Formula, Symmetry, System, Functional, Conduction band minimum below the vacuum level [eV]
cubic yttrium oxyfluoride, F-43m, "(110) face, YOF-terminated, with YOF beneath, from the bulk band edges", DFT-r2SCAN, -0.46